First-principles data

With MACE-MPA-0 (machine-learned potential), we obtain for 1T-Nb₂CS₂ (remark: doubtful: it includes the strain energy of another functional's geometry) an E_f of -0.9 eV per atom.
With DFT-LDA, we obtain for the (001) surface of ZrTa2C3 (I4/mmm) (6.8 Å film) (remark: doubtful: it includes the strain energy of another functional's geometry) a surface energy σ of 2.2 J/m^2.
With HSEsol, we obtain for hexagonal InN(101̄0) (9.2 Å thick) a computed band gap Eg of 1.0 eV. As measured, bulk InN (P63mc) has a band gap of 0.7 eV (300 K, direct).
Calculations on monoclinic Mg₂Cd₂HgTe₅ (C2, No. 5) with r2SCAN meta-GGA yield a lattice constant a of 14.55 Å, a unit cell dimension b of 6.523 Å, a lattice parameter c of 10.30 Å, a density ρ of 5.324 g cm⁻³, a ⟨dNN⟩ of 2.809 Å and a lattice parameter β (conventional cell) of 134.8 deg.
Calculations on a neutral indium-on-phosphorus antisite (In_P) (site 2 of 4) in monoclinic InGa₄P₄Sb (Cm, No. 8) (supercell of 30 atoms) with GGA-PBE yield an average outward relaxation of the first-neighbor shell around the defect of 0.160 Å and a largest host-atom relaxation distance of 0.174 Å.
With MACE-MPA-0 (machine-learned potential), we obtain for orthorhombic BaSrHfTiO₆ (Pmmm, No. 47) an incompressibility of 165 GPa.
With DFT-LDA, we obtain for the (100) surface of Ga2BAsSb2 (Imm2) (7.9 Å film) an electron affinity (EA) of 4.5 eV.
Calculations on tetragonal LuNi₂B₂C(100) (I4/mmm, No. 139) (5.2 Å thick) with GGA-PBEsol yield a vacuum work function of 4.0 eV.
Calculations on wurtzite InP(101̄0) (P6₃mc, No. 186) (14.6 Å thick) with GGA-PBEsol yield an electron affinity (EA) of 4.3 eV. Experimentally, InP (cubic, F-43m) has an electron affinity of 4.38 eV.
With DFT-LDA, we obtain for hexagonal LiGaGe(112̄0) (P6₃mc, No. 186) (6.3 Å thick) (remark: doubtful) an electronic DOS in a window of about ±0.2 eV centered on the Fermi energy of 0.222 states/eV per atom.
With GGA-PBE, we obtain for a (10-10) film of ZnO (ca. 11 Å thick, outermost zinc exchanged for magnesium) a ⟨dNN⟩ of 1.949 Å, a z_max − z_min of the atomic positions of 9.478 Å and a shortest interatomic distance between a substituted site and the remainder of the film of 1.892 Å.
Calculations on monoclinic GeSiO₄ (C2, No. 5) with LAK (remark: doubtful: it includes the strain energy of another functional's geometry) yield an E_f of -2.4 eV per atom.
Calculations on nitrogen-site sulfur (S_N) (site 4 of 4) in α-Si₃N₄ (P31c, No. 159) (1 in every 16 substituted) with GGA-PBE (remark: doubtful: the moment doesn't fit the electron count, so bands are partly filled on this k-mesh) yield a total spin moment per cell of 0.873 μB and a maximum atom-resolved spin moment of 0.060 μB.
Calculations on fcc Co(001) (5.2 Å thick) with revPBE yield a vacuum work function of 4.3 eV. Experimentally, Co (fcc, Fm-3m) has a work function of 5 eV.
With MACE-MPA-0 (machine-learned potential), we obtain for orthorhombic ScCoSi (Pnma, No. 62) a volume of 15 Å^3/atom.
Calculations on trigonal Al₂NP(112̄0) (P3m1, No. 156) (7.0 Å thick) with r2SCAN meta-GGA (remark: doubtful: it includes the strain energy of another functional's geometry) yield a surface energy σ of 0.5 J/m^2.
With GLLB-SC, we obtain for the (110) facet of orthorhombic tridymite (SiO₂) (C222₁, No. 20) (4.4 Å thick) a computed band gap Eg of 10.0 eV. Experiment gives bulk SiO2 (amorphous, fused silica) a band gap of 9.0 eV (298 K).
Calculations on a neutral cesium-on-rubidium antisite (Cs_Rb) in orthorhombic Cs₃RbCl₄ (Cmmm, No. 65) (vs. pure elements, 32 atoms/cell) with GGA-PBE yield an energy of formation of -0.1 eV.
Calculations on a neutral mercury-on-cadmium antisite (Hg_Cd) in monoclinic CdHgZn₂S₄ (Cm, No. 8) (referenced to the elemental phases, 32 atoms per supercell, biaxial ε∥ = +1% in (101̄0)) with MACE-MPA-0+D3(BJ) (machine-learned potential) yield an energy of formation of 1.0 eV.
Calculations on a sheet of rhombohedral ScSbSeTe₂ (R3m, No. 160) (1 layer thick) with r2SCAN+D3(BJ) yield an energy of cleavage of 0.4 J/m^2.
With rev-vdW-DF2, we obtain for a neutral tellurium vacancy (V_Te) (next to 3 Sb) in trigonal ScGe₂SbTe₅ (P3m1, No. 156) (vs. pure elements, 36 atoms/cell) (remark: doubtful) an energy of formation of 1.7 eV.
With DFT-LDA, we obtain for a (11-20) film of HfSn (ca. 8 Å thick, outermost hafnium exchanged for beryllium) an electronic DOS in a window of about ±0.2 eV centered on the Fermi energy of 0.717 states/eV per atom.
With GGA-PBE, we obtain for orthorhombic LiAg₂Br₃ (Cmmm, No. 65) (remark: doubtful: it includes the strain energy of another functional's geometry) an E_f of -0.8 eV per atom.
With PW91, we obtain for tetragonal ZrO₂(100) (7.2 Å thick) a computed lowest direct band-gap energy E_dir of 3.467 eV. As measured, ZrO2 (tetragonal, P42/nmc) has a smallest direct gap of 5.87 eV (film, nanostructure, 5 nm layers in Al2O3 nanolaminate, Al2O3 absorption subtracted, optical transmission and reflection).